crystal  space group  method  result
Sn₂Ba₃Ge₂  Immm, no. 71  r²SCAN  E_f -0.66 eV atom⁻¹
Ir₂YP₂  P4/nmm, no. 129  GGA-PBEsol  E_f -1.06 eV atom⁻¹
Pt3Se  Cmcm  r²SCAN  mean density of states in a window of roughly ±0.2 eV centred on EF 0.665 states/eV per atom
RhNiKCl₆  P3̄1c, no. 163  LDA  maximum site-projected spin moment 1.400 Bohr magnetons